First-principles data

Calculations on an Au5Cu(1 0 0) slab [Cmmm] (9.8 Å film) with HSE (remark: doubtful: it includes the strain energy of another functional's geometry) yield a surface energy of 1.06 J/m².